DFT-LDA predicts that a neutral S interstitial in Pb8SSe7 [Pmmm] (32-atom cell, from the pure elements) (remark: doubtful: it includes the strain energy of another functional's geometry) has an E_f of 0.48 eV.
mBEEF gives a neutral Mg vacancy (site 1 of 2) in Mg2Cu [Fddd] (36-atom cell, Cu-rich) (remark: doubtful: it includes the strain energy of another functional's geometry) an E_f of 1.18 eV.
rev-vdW-DF2 gives a neutral In interstitial (In_i) in GaIn5S8 [I-4, #82] (28-atom host supercell, chemical potentials taken from the elemental phases) (remark: doubtful: it includes the strain energy of another functional's geometry) an E_f of 0.92 eV.
MACE-MPA-0 (machine-learned potential) predicts that a neutral vacancy on the Pd sublattice (V_Pd) in PdPt3Fe4 [P4/mmm, #123] (32-atom host supercell, chemical potentials taken from the elemental phases) has an E_f of 1.84 eV.
r2SCAN meta-GGA gives a neutral P vacancy (site 2 of 4) in Al4P3As [Amm2] (32-atom cell, from the pure elements) an E_f of 4.71 eV.
optB88-vdW predicts that a neutral Ga-on-In antisite (site 5 of 5) in In5GaP3As3 [Pm] (24-atom cell, from the pure elements) (remark: doubtful: it includes the strain energy of another functional's geometry) has an E_f of -0.23 eV.
HSE06 hybrid DFT predicts that a neutral S vacancy (next to 2 Pd and 1 S) in PtPdS4 [P21/c] (24-atom cell, from the pure elements) (remark: doubtful: it includes the strain energy of another functional's geometry) has an E_f of 2.21 eV.
HSE06 hybrid DFT predicts that a neutral Y-on-In antisite (site 2 of 2) in LaYIn6 [P-6m2] (24-atom cell, from the pure elements) (remark: doubtful: it includes the strain energy of another functional's geometry) has an E_f of 0.10 eV.
vdW-DF2 predicts that a neutral Sb-on-In antisite (Sb_In) (4-fold site) in In4AgSbSe8 [R3m, #160] (28-atom host supercell, chemical potentials taken from the elemental phases) (remark: doubtful: it includes the strain energy of another functional's geometry) has an E_f of 1.54 eV.
DFT (PBEsol) predicts that a neutral vacancy on the Hf sublattice (V_Hf) in half-Heusler RhHfAs [F-43m, #216] (24-atom host supercell, chemical potentials taken from the elemental phases) has an E_f of 4.54 eV.
r2SCAN meta-GGA gives neutral interstitial H (H_i) in Ag8Ni [I4/mmm, #139] (27-atom host supercell, chemical potentials taken from the elemental phases) an E_f of 0.15 eV.
r2SCAN meta-GGA predicts that a neutral vacancy on the Zn sublattice (V_Zn) (next to 12 Zn) in Zn7Rh [Fm-3m, #225] (rhodium-rich, 32 atoms/cell) has an E_f of -0.21 eV.